{"compound": "hexagonal strontium copper germanide SrCuGe", "space_group": "P-6m2", "method": "r2SCAN meta-GGA", "interband ε2 (3 eV)": 3.5, "interband ε2 (5 eV)": 5.6}
{"compound": "trigonal NbVCAs", "space_group": "P-3m1", "method": "r2SCAN meta-GGA", "interband ε2 (3 eV)": 14, "interband ε2 (5 eV)": 11}
{"compound": "monoclinic Ti3NS3", "space_group": "P21/m", "method": "r2SCAN meta-GGA", "interband ε2 (3 eV)": 7.4, "interband ε2 (5 eV)": 9.4}
{"compound": "Ti2NbRh3", "space_group": "P4/mmm", "method": "r2SCAN meta-GGA", "interband ε2 (0.5 eV)": 80, "interband ε2 (0.75 eV)": 65, "interband ε2 (1 eV)": 42, "interband ε2 (1.25 eV)": 37, "interband ε2 (1.5 eV)": 29, "interband ε2 (2 eV)": 25}
{"compound": "Sc3As", "space_group": "Pnma", "method": "r2SCAN meta-GGA", "interband ε2 (0.5 eV)": 44, "interband ε2 (0.75 eV)": 37, "interband ε2 (1 eV)": 30, "interband ε2 (1.25 eV)": 23, "interband ε2 (1.5 eV)": 21, "interband ε2 (2 eV)": 15}
{"compound": "trigonal Mg-Al compound Mg7Al13", "space_group": "P-3m1", "method": "r2SCAN meta-GGA", "interband ε2 (3 eV)": 7.7, "interband ε2 (5 eV)": 1.7}
{"compound": "tetragonal Mg-In-Bi compound MgIn3Bi2", "space_group": "I41/amd", "method": "r2SCAN+rVV10", "interband ε2 (0.5 eV)": 108, "interband ε2 (0.75 eV)": 76, "interband ε2 (1 eV)": 64, "interband ε2 (1.25 eV)": 59, "interband ε2 (1.5 eV)": 44, "interband ε2 (2 eV)": 29}
{"compound": "RhTaO4", "space_group": "Cmmm", "method": "r2SCAN meta-GGA", "interband ε2 (3 eV)": 4.5, "interband ε2 (5 eV)": 6.9}
{"compound": "tetragonal strontium scandium palladium germanide Sr2ScPd4Ge3", "space_group": "P-4m2", "method": "r2SCAN meta-GGA", "interband ε2 (0.5 eV)": 66, "interband ε2 (0.75 eV)": 46, "interband ε2 (1 eV)": 30, "interband ε2 (1.25 eV)": 22, "interband ε2 (1.5 eV)": 18, "interband ε2 (2 eV)": 10}
{"compound": "Zr3N2", "space_group": "Immm", "method": "r2SCAN meta-GGA", "interband ε2 (3 eV)": 10, "interband ε2 (5 eV)": 4.9}
{"compound": "stannite copper cadmium tin selenide", "method": "r2SCAN meta-GGA", "interband ε2 (3 eV)": 4.6, "interband ε2 (5 eV)": 6.3}
{"compound": "tetragonal Mg-Ni-Cu compound Mg2NiCu", "space_group": "P4/mmm", "method": "r2SCAN meta-GGA", "interband ε2 (0.5 eV)": 97, "interband ε2 (0.75 eV)": 48, "interband ε2 (1 eV)": 22, "interband ε2 (1.25 eV)": 14, "interband ε2 (1.5 eV)": 12, "interband ε2 (2 eV)": 14}
{"compound": "Nb6PdPt", "space_group": "I4/mmm", "method": "r2SCAN meta-GGA", "interband ε2 (3 eV)": 15, "interband ε2 (5 eV)": 14}
{"compound": "hexagonal Hf-Au-In compound Hf3Au2In3", "space_group": "P-62m", "method": "r2SCAN meta-GGA", "interband ε2 (3 eV)": 15, "interband ε2 (5 eV)": 9.5}
{"compound": "tetragonal lanthanum yttrium arsenide LaYAs", "space_group": "I4/mmm", "method": "r2SCAN+rVV10", "interband ε2 (3 eV)": 10, "interband ε2 (5 eV)": 11}
{"compound": "tetragonal Ba-Au-Ga compound Ba2Au5Ga2", "space_group": "P4/mmm", "method": "r2SCAN meta-GGA", "interband ε2 (3 eV)": 11, "interband ε2 (5 eV)": 5.0}
{"compound": "cubic Li-Pt compound LiPt2", "space_group": "Fd-3m", "method": "r2SCAN meta-GGA", "interband ε2 (0.5 eV)": 26, "interband ε2 (0.75 eV)": 51, "interband ε2 (1 eV)": 41, "interband ε2 (1.25 eV)": 35, "interband ε2 (1.5 eV)": 47, "interband ε2 (2 eV)": 26}
{"compound": "hexagonal V-Pd compound V3Pd4", "space_group": "P6/mmm", "method": "r2SCAN meta-GGA", "interband ε2 (0.5 eV)": 83, "interband ε2 (0.75 eV)": 50, "interband ε2 (1 eV)": 46, "interband ε2 (1.25 eV)": 36, "interband ε2 (1.5 eV)": 40, "interband ε2 (2 eV)": 25}
{"compound": "trigonal V-W compound V2W", "space_group": "P-3m1", "method": "r2SCAN meta-GGA", "interband ε2 (0.5 eV)": 96, "interband ε2 (0.75 eV)": 46, "interband ε2 (1 eV)": 28, "interband ε2 (1.25 eV)": 23, "interband ε2 (1.5 eV)": 23, "interband ε2 (2 eV)": 24}
{"compound": "hexagonal La-Ir-In compound LaIrIn", "space_group": "P-62m", "method": "r2SCAN meta-GGA", "interband ε2 (3 eV)": 14, "interband ε2 (5 eV)": 9.4}
{"compound": "orthorhombic Ho-Ni-Sn compound Ho6Ni2Sn", "space_group": "Immm", "method": "r2SCAN meta-GGA", "interband ε2 (3 eV)": 12, "interband ε2 (5 eV)": 5.9}
{"compound": "cubic Ta-Mo-Ir compound Ta2MoIr", "space_group": "Fm-3m", "method": "r2SCAN meta-GGA", "interband ε2 (3 eV)": 30, "interband ε2 (5 eV)": 14}
{"compound": "Ba2AgAu4Zn3", "space_group": "P-4m2", "method": "r2SCAN meta-GGA", "interband ε2 (0.5 eV)": 63, "interband ε2 (0.75 eV)": 36, "interband ε2 (1 eV)": 30, "interband ε2 (1.25 eV)": 25, "interband ε2 (1.5 eV)": 20, "interband ε2 (2 eV)": 16}
{"compound": "Ti2V2W3", "space_group": "R-3m", "method": "r2SCAN meta-GGA", "interband ε2 (0.5 eV)": 89, "interband ε2 (0.75 eV)": 59, "interband ε2 (1 eV)": 43, "interband ε2 (1.25 eV)": 30, "interband ε2 (1.5 eV)": 25, "interband ε2 (2 eV)": 20}
{"compound": "orthorhombic strontium tin silicide Sr2SnSi", "space_group": "Amm2", "method": "r2SCAN meta-GGA", "interband ε2 (0.5 eV)": 7.2, "interband ε2 (0.75 eV)": 11, "interband ε2 (1 eV)": 7.3, "interband ε2 (1.25 eV)": 3.9, "interband ε2 (1.5 eV)": 4.8, "interband ε2 (2 eV)": 11}
{"compound": "tetragonal Sr-Pt-In compound SrPt2In7", "space_group": "I4/mmm", "method": "r2SCAN meta-GGA", "interband ε2 (0.5 eV)": 105, "interband ε2 (0.75 eV)": 51, "interband ε2 (1 eV)": 31, "interband ε2 (1.25 eV)": 21, "interband ε2 (1.5 eV)": 15, "interband ε2 (2 eV)": 19}
{"compound": "hexagonal Zr-Ta compound Zr4Ta3", "space_group": "P6/mmm", "method": "r2SCAN meta-GGA", "interband ε2 (3 eV)": 21, "interband ε2 (5 eV)": 8.2}
{"compound": "orthorhombic strontium palladium silicide Sr2PdSi3", "space_group": "Fmmm", "method": "r2SCAN meta-GGA", "interband ε2 (0.5 eV)": 46, "interband ε2 (0.75 eV)": 25, "interband ε2 (1 eV)": 11, "interband ε2 (1.25 eV)": 8.6, "interband ε2 (1.5 eV)": 12, "interband ε2 (2 eV)": 9.5}
{"compound": "tetragonal neodymium ruthenium phosphide NdRu2P2", "space_group": "I4/mmm", "method": "r2SCAN meta-GGA", "interband ε2 (3 eV)": 12, "interband ε2 (5 eV)": 10}
{"compound": "monoclinic Ca-Y-Ni-Ga compound Ca2YNi4Ga2", "space_group": "C2/m", "method": "r2SCAN meta-GGA", "interband ε2 (0.5 eV)": 81, "interband ε2 (0.75 eV)": 42, "interband ε2 (1 eV)": 23, "interband ε2 (1.25 eV)": 16, "interband ε2 (1.5 eV)": 16, "interband ε2 (2 eV)": 14}
{"compound": "monoclinic Y-Mg-Cu compound Y2MgCu2", "space_group": "C2/c", "method": "r2SCAN meta-GGA", "interband ε2 (3 eV)": 5.6, "interband ε2 (5 eV)": 4.2}
{"compound": "tetragonal V-Co-Ir compound V2CoIr", "space_group": "P4/mmm", "method": "r2SCAN meta-GGA", "interband ε2 (3 eV)": 25, "interband ε2 (5 eV)": 8.6}